* Sr₂Cu₂HfS₅(2 0 1̄) slab [C2/m, #12], terminated by a half-occupied layer of HfS₂ over Cu: r²SCAN displacement of surface hafnium atoms away from the middle of the slab -0.61 angstrom
* olivine-type Mg₂SiSe₄(0 1 1) slab, terminated by a half-occupied layer of MgSe₂ over Mg: r²SCAN displacement of surface magnesium atoms away from the middle of the slab -0.28 angstrom
* TiAl3-type VPd₃(0 0 1) slab, terminated by a half-occupied layer of Pd over VPd: r²SCAN displacement of surface palladium atoms away from the middle of the slab -0.32 angstrom
* hcp Er(101̄1) slab, terminated by Er over Er: r²SCAN displacement of surface erbium atoms away from the middle of the slab -0.10 angstrom
* Ba2O [P4/nmm], (001) surface, ending in Ba over O: r2SCAN+rVV10 displacement of surface barium atoms away from the middle of the slab -0.06 angstrom
* La(CO₃)F(101̄0) slab [P6̄2m, #189], terminated by O over C: r²SCAN displacement of surface oxygen atoms away from the middle of the slab -0.08 angstrom
* Zn₂BeO₃(1 1 0) slab [Imm2, #44], terminated by a half-occupied layer of O over Zn: r²SCAN displacement of surface oxygen atoms away from the middle of the slab -0.09 angstrom
* Mn₂Sn₃O₈(3 1 1̄) slab [C2/m, #12], terminated by O over SnO₂: r2SCAN+U displacement of surface oxygen atoms away from the middle of the slab 0.01 angstrom
* Ba₂NCl(101̄4) slab [R3̄m, #166], terminated by Ba over NCl: r2SCAN+rVV10 displacement of surface barium atoms away from the middle of the slab -0.07 angstrom
* ScAu2 [I4/mmm], (101) surface, ending in Au over Sc: r²SCAN displacement of surface gold atoms away from the middle of the slab -0.07 angstrom
* ordered W₀.₂₅Mo₀.₇₅(0 1 1) slab [Immm, #71], terminated by a half-occupied layer of Mo over Mo and W: r²SCAN displacement of surface molybdenum atoms away from the middle of the slab -0.24 angstrom
* SrZn₂Sb₂(101̄0) slab [P3̄m1, #164], terminated by a half-occupied layer of Sr over ZnSb: r2SCAN+rVV10 displacement of surface strontium atoms away from the middle of the slab -0.20 angstrom
* Ag2ZnSiO4 [Pc], (010) surface, ending in O over AgZnO: r²SCAN displacement of surface oxygen atoms away from the middle of the slab -0.02 angstrom
* Nb₂CAs MAX phase(101̄0) slab [P6₃/mmc, #194], terminated by As (out of Nb₂As) over 2 Nb (out of Nb₂As) and 2 C: r²SCAN displacement of surface arsenic atoms away from the middle of the slab 0.12 angstrom
* Sc₂Ge₃(1 0 1) slab [Immm, #71], terminated by a half-occupied layer of Ge over Sc: r²SCAN displacement of surface germanium atoms away from the middle of the slab -0.01 angstrom
* rock-salt TiC(1 0 0) slab [Fm3̄m, #225], terminated by TiC over TiC: r²SCAN displacement of surface titanium atoms away from the middle of the slab -0.08 angstrom, displacement of surface carbon atoms away from the middle of the slab 0.02 angstrom